When TaMoS2Se2 (P3m1) (at 1.5 GPa) is calculated with PBE+D3(BJ), the V/N is 18.8 A^3/atom. When rhombohedral ZnCdS2 (R3m) is calculated with PBEsol, the V/N is 21.9 A^3/atom.